Computed values

formula, symmetry, method, result
Ca₃Pb₂SnTe₆, "C2/m, #12", HSE06, density ρ 5.907 g/cc; nearest-neighbor distance averaged over all atoms 3.195 Å; a-axis lattice constant 14.38 Å; b lattice parameter 6.426 Å; lattice parameter c 9.099 Å; cell angle beta (conventional cell) 108.4 °
CdPSb, "I2₁2₁2₁, #24", PBEsol, average volume per atom 26 A^3/atom